## NiZnSn2 (space group P-3m1)
DFT (LDA) results
lowest optical phonon at the zone centre (negative if imaginary): 122.8 cm⁻¹

## PbSnSTe (space group R3m, rhombohedral)
PET-OMat-S (machine-learned potential) results
lowest optical phonon at the zone centre (negative if imaginary): 29.24 cm⁻¹

## Ti2BC (space group P21/m)
DFT-PBEsol results
lowest optical phonon at the zone centre (negative if imaginary): 212.6 cm⁻¹

## CeNi2SiGe (space group I4mm)
PET-OMat-S (machine-learned potential) results
lowest optical phonon at the zone centre (negative if imaginary): 70.82 cm⁻¹

## CdMnCl$_4$ (space group C2/m, monoclinic)
DFT (LDA) results
lowest optical phonon at the zone centre (negative if imaginary): 57.17 cm⁻¹

## ordered Hg$_{0.8}$Zn$_{0.2}$Se (space group R3m, rhombohedral)
PET-OMat-S (machine-learned potential) results
lowest optical phonon at the zone centre (negative if imaginary): 19.30 cm⁻¹

## FeCoNi (space group P3m1, trigonal)
DFT-PBEsol results
lowest optical phonon at the zone centre (negative if imaginary): 98.74 cm⁻¹

## HfPtBi (space group I4mm, tetragonal)
DFT-PBE results
lowest optical phonon at the zone centre (negative if imaginary): 36.26 cm⁻¹

## AgGaBr$_4$ (space group C2/m, monoclinic)
PET-OMat-S+D3(BJ) (machine-learned potential) results
lowest optical phonon at the zone centre (negative if imaginary): 41.47 cm⁻¹

## In$_5$GaTe$_3$Se$_3$ (space group Cm, monoclinic)
PET-OMat-S+D3(BJ) (machine-learned potential) results
lowest optical phonon at the zone centre (negative if imaginary): 30.45 cm⁻¹

## TaSiC$_2$ (space group P6$_3$mc, hexagonal)
PET-OMat-S (machine-learned potential) results
lowest optical phonon at the zone centre (negative if imaginary): 50.26 cm⁻¹

## SnGe$_2$N$_4$ (space group P2$_1$/m, monoclinic)
SevenNet-l3i5 (machine-learned potential) results
lowest optical phonon at the zone centre (negative if imaginary): 75.44 cm⁻¹